{"compound": "amorphous indium-gallium oxide (3:1 In:Ga)", "system": "O atom (bonded to 3 In; 2.84 Å from the defect) at interstitial H (charge -1; as a hydroxyl; nearest metals Ga at 2.4 Å, In at 2.4 Å, In at 2.5 Å, In at 2.7 Å and In at 3.5 Å)", "method": "HSE06 on r2SCAN geometries", "remark": "such values missed their lab check; a learned potential made the glass; metals trap two of the electrons, and in HSE06 such forms are almost never as stable as charge +1; includes a lasting rearrangement of the glass", "NQCC C_Q for ¹⁷O [MHz]": 6.06}